Crystal; Symmetry; Method; Result
Zr4TaIn3; I4/mmm; r2SCAN; "mean Bader basin volume (Zr) 17.6 Å³; mean Bader basin volume (Ta) 25.3 Å³; mean Bader basin volume (In) 25.6 Å³"
NiLuBC; P4/nmm, tetragonal; r2SCAN; "mean Bader basin volume (Lu) 12.4 Å³; mean Bader basin volume (Ni) 11.6 Å³; mean Bader basin volume (B) 6.3 Å³; mean Bader basin volume (C) 15.1 Å³"
SnMnKCl₅; C2/c, monoclinic; r²SCAN+U+rVV10; "mean Bader basin volume (K) 22.8 Å³; mean Bader basin volume (Mn) 14.3 Å³; mean Bader basin volume (Sn) 22.4 Å³; mean Bader basin volume (Cl) 35.7 Å³"
Sr₃GeO₅; P4/ncc, tetragonal; r2SCAN; "mean Bader basin volume (Sr) 16.9 Å³; mean Bader basin volume (Ge) 8.0 Å³; mean Bader basin volume (O) 16.1 Å³"
AuBi₃Se₂; P3̄m1, trigonal; r²SCAN+rVV10; "mean Bader basin volume (Bi) 26.1 Å³; mean Bader basin volume (Au) 25.4 Å³; mean Bader basin volume (Se) 31.4 Å³"
TcNb₂Ta₂; I4/mmm, tetragonal; r2SCAN; "mean Bader basin volume (Ta) 16.4 Å³; mean Bader basin volume (Nb) 17.0 Å³; mean Bader basin volume (Tc) 18.8 Å³"
Pd₃IrSr₂Sb₄; P4̄m2, tetragonal; r2SCAN; "mean Bader basin volume (Sr) 19.3 Å³; mean Bader basin volume (Ir) 25.5 Å³; mean Bader basin volume (Pd) 22.4 Å³; mean Bader basin volume (Sb) 25.2 Å³"
AgPt₃Ni₂; P4/mmm, tetragonal; r2SCAN; "mean Bader basin volume (Ni) 9.7 Å³; mean Bader basin volume (Pt) 16.9 Å³; mean Bader basin volume (Ag) 14.7 Å³"
Ni₄Ti₂ZrAs₄; Pm, monoclinic; r2SCAN; "mean Bader basin volume (Zr) 13.5 Å³; mean Bader basin volume (Ti) 10.3 Å³; mean Bader basin volume (Ni) 12.8 Å³; mean Bader basin volume (As) 20.3 Å³"
Fe₃MnZr₂; R3̄m, rhombohedral; r2SCAN; "mean Bader basin volume (Zr) 14.8 Å³; mean Bader basin volume (Mn) 14.8 Å³; mean Bader basin volume (Fe) 15.4 Å³"
Na2InAcI6; R3; r²SCAN+rVV10; "mean Bader basin volume (Na) 10.2 Å³; mean Bader basin volume (In) 32.8 Å³; mean Bader basin volume (Ac) 27.6 Å³; mean Bader basin volume (I) 56.1 Å³"
ordered Ta₀.₃Nb₀.₇; C2/m, monoclinic; r2SCAN; "mean Bader basin volume (Ta) 19.1 Å³; mean Bader basin volume (Nb) 17.6 Å³"
AlMo₅; C2/m, monoclinic; r2SCAN; "mean Bader basin volume (Mo) 16.5 Å³; mean Bader basin volume (Al) 10.3 Å³"
IrGe₄; Ccce, orthorhombic; r2SCAN; "mean Bader basin volume (Ir) 20.0 Å³; mean Bader basin volume (Ge) 16.6 Å³"
In2USnCl8; P-1; r²SCAN+rVV10; "mean Bader basin volume (In) 33.6 Å³; mean Bader basin volume (U) 19.1 Å³; mean Bader basin volume (Sn) 21.9 Å³; mean Bader basin volume (Cl) 31.8 Å³"
C₈H₈O₃; P1̄, triclinic; r²SCAN+rVV10; "mean Bader basin volume (C) 9.3 Å³; mean Bader basin volume (H) 5.1 Å³; mean Bader basin volume (O) 17.0 Å³"
monoclinic AlNbO4; C2/m; r2SCAN; "mean Bader basin volume (Al) 3.3 Å³; mean Bader basin volume (Nb) 9.7 Å³; mean Bader basin volume (O) 14.3 Å³"
Zn₂Co₃La; P6/mmm, hexagonal; r2SCAN; "mean Bader basin volume (La) 20.4 Å³; mean Bader basin volume (Co) 15.3 Å³; mean Bader basin volume (Zn) 14.0 Å³"
C₁₃H₁₇NO₂S; P1̄, triclinic; r²SCAN+rVV10; "mean Bader basin volume (C) 9.4 Å³; mean Bader basin volume (H) 6.7 Å³; mean Bader basin volume (O) 15.8 Å³; mean Bader basin volume (N) 14.2 Å³; mean Bader basin volume (S) 23.4 Å³"
NH₄In(C₂O₄)₂·2H₂O; P6₂22, hexagonal; r²SCAN+rVV10; "mean Bader basin volume (N) 15.7 Å³; mean Bader basin volume (H) 2.3 Å³; mean Bader basin volume (In) 11.1 Å³; mean Bader basin volume (C) 5.2 Å³; mean Bader basin volume (O) 16.4 Å³"
MgZr4(PO4)6; Pc; r2SCAN; "mean Bader basin volume (Mg) 5.3 Å³; mean Bader basin volume (Zr) 10.2 Å³; mean Bader basin volume (P) 2.8 Å³; mean Bader basin volume (O) 17.2 Å³"
Y4GeAsS2; P2/m; r2SCAN; "mean Bader basin volume (Y) 15.6 Å³; mean Bader basin volume (Ge) 33.1 Å³; mean Bader basin volume (As) 32.5 Å³; mean Bader basin volume (S) 29.1 Å³"
PtTe2; Cmcm; r²SCAN+rVV10; "mean Bader basin volume (Pt) 21.7 Å³; mean Bader basin volume (Te) 26.3 Å³"
C₁₃H₉NO₄; P1̄, triclinic; r²SCAN+rVV10; "mean Bader basin volume (C) 9.6 Å³; mean Bader basin volume (H) 6.1 Å³; mean Bader basin volume (O) 15.0 Å³; mean Bader basin volume (N) 6.9 Å³"